Computed values

According to SCAN+rVV10, a neutral nickel monovacancy (13-fold site) in orthorhombic Ni5Si2 (Cccm, no. 66) (Si-rich environment, 28 atoms per supercell) (remark: doubtful: it includes the strain energy of another functional's geometry) has a defect formation energy of 0.85 eV. According to mBEEF, a neutral H interstitial in Ba2ScSnO6 (Fm-3m) (30-atom cell, from the pure elements) (remark: doubtful: it includes the strain energy of another functional's geometry) has a defect formation energy of -1.71 eV. At the HSE06+D3(BJ) level, a neutral selenium monovacancy (site 4 of 4) in trigonal Pt5Se8Te2 (P-3m1, no. 164) (45-atom supercell, referenced to the pure elements) (remark: doubtful: it includes the strain energy of another functional's geometry) shows a defect formation energy of 2.50 eV. According to MACE-MPA-0 (machine-learned potential), a neutral silicon monovacancy (site 3 of 4) in triclinic Sn2Si2Ge3 (P1, no. 1) (42-atom supercell, referenced to the pure elements) has a defect formation energy of 1.95 eV. According to r²SCAN, a neutral gold monovacancy (4-fold site) in tetragonal La2Au3Zn4Ga (P-4m2, no. 115) (30-atom supercell, referenced to the pure elements) has a defect formation energy of 1.29 eV. According to MACE-MPA-0 (machine-learned potential), a neutral aluminum monovacancy in tetragonal Cu2ZnAlTe4 (I-42m, no. 121) (32-atom supercell, referenced to the pure elements) has a defect formation energy of 2.79 eV. According to PET-OMat-S (machine-learned potential), a neutral zinc monovacancy (next to 4 S) in rhombohedral Cd4Zn3S4Se3 (R3m, no. 160) (42-atom supercell, referenced to the pure elements) has a defect formation energy of 3.42 eV. According to r²SCAN, a neutral strontium-on-silver antisite defect (site 3 of 3) in tetragonal SrAg6As2 (P4/mmm, no. 123) (36-atom supercell, referenced to the pure elements) has a defect formation energy of -0.48 eV. According to SevenNet-0 (machine-learned potential), a neutral selenium-on-tellurium antisite defect (site 5 of 6) in triclinic MgZn7Se2Te6 (P1, no. 1) (32-atom supercell, referenced to the pure elements) has a defect formation energy of -0.52 eV. According to SOGGA, a neutral Sc-on-Zr antisite (site 2 of 4) in ScHfZr6 (Amm2) (32-atom cell, from the pure elements) (remark: doubtful: it includes the strain energy of another functional's geometry) has a defect formation energy of -0.07 eV. At the r²SCAN level, a neutral magnesium monovacancy in monoclinic MgMoF5 (C2/c, no. 15) (28-atom supercell, referenced to the pure elements) (remark: not the ground state; doubtful) shows a defect formation energy of 5.63 eV. At the r2SCAN+rVV10 level, a neutral tungsten monovacancy (site 1 of 3) in triclinic W3MoS3Te5 (P1, no. 1) (24-atom supercell, referenced to the pure elements) shows a defect formation energy of 2.98 eV. At the SevenNet-l3i5 (machine-learned potential) level, a neutral N vacancy (next to 3 In and 3 Sc) in ScIn2AlN4 (R-3m) (32-atom cell, from the pure elements) shows a defect formation energy of 2.09 eV. According to r2SCAN+rVV10, a neutral nitrogen-on-carbon antisite defect in rhombohedral Nb3CN2 (R32, no. 155) (48-atom supercell, referenced to the pure elements) has a defect formation energy of -1.54 eV. At the AM05 level, a neutral strontium monovacancy in cubic Sr2TiAlO6 (Fm-3m, no. 225) (40-atom supercell, referenced to the pure elements) (remark: doubtful: it includes the strain energy of another functional's geometry) shows a defect formation energy of 8.96 eV. At the MACE-MPA-0 (machine-learned potential) level, the neutral sulfur self-interstitial in tetragonal CoNi5S8 (I-4m2, no. 119) (28-atom supercell, referenced to the pure elements) shows a defect formation energy of 2.17 eV. At the GGA-PBEsol level, a neutral germanium-on-silicon antisite defect (site 1 of 5) in triclinic Sn2Si5Ge7 (P1, no. 1) (28-atom supercell, referenced to the pure elements) shows a defect formation energy of -0.04 eV. According to r²SCAN, a neutral Ni-on-Pt antisite (next to 1 Ge, 4 Ni, 4 Pt and 4 Si) in Pt2Ni2GeSi (P4mm) (24-atom cell, from the pure elements) has a defect formation energy of 0.58 eV. According to AM05, a neutral phosphorus monovacancy in tetragonal Ga4N3P (I-42m, no. 121) (32-atom supercell, referenced to the pure elements) (remark: doubtful: it includes the strain energy of another functional's geometry) has a defect formation energy of 2.70 eV. At the PET-OMat-S (machine-learned potential) level, a neutral Al vacancy (4-fold site) in RhZn2Al6 (P31m) (27-atom cell, from the pure elements) shows a defect formation energy of 1.20 eV. At the SG4 level, neutral copper in an interstitial position in monoclinic CdZn6S7 (C2, no. 5) (28-atom supercell, referenced to the pure elements) (remark: doubtful: it includes the strain energy of another functional's geometry) shows a defect formation energy of 2.55 eV. According to r²SCAN, a neutral nitrogen monovacancy (next to 4 Hf and 2 W) in tetragonal HfW3N2 (P4mm, no. 99) (24-atom supercell, referenced to the pure elements) (remark: doubtful) has a defect formation energy of 3.47 eV. At the r2SCAN+rVV10 level, a neutral Ni-on-Pd antisite in ScPdNiGa (F-43m) (32-atom cell, from the pure elements) shows a defect formation energy of 0.56 eV. According to PET-OMat-S (machine-learned potential), the neutral selenium self-interstitial in orthorhombic SnGe7Se7Te (Pmm2, no. 25) (32-atom supercell, referenced to the pure elements) has a defect formation energy of 1.57 eV.